{"formula": "oxygen vacancy in amorphous In–Ga–Zn–O (In:Ga:Zn = 10:1:1)", "case": "E_F at the CBM, referenced to ½O₂", "xc": "r2SCAN meta-GGA", "remark": "a learned potential made the glass; not checked against measurements", "standard deviation over samples of the lowest formation energy plus long-range migration barrier (charge +2) [eV]": 0.24}